Calculated properties

| Formula | Space group | Functional | Computed bandgap [eV] |
|---|---|---|---|
| Cs2Pb2O3 | #166 | r²SCAN0 | 2.9 |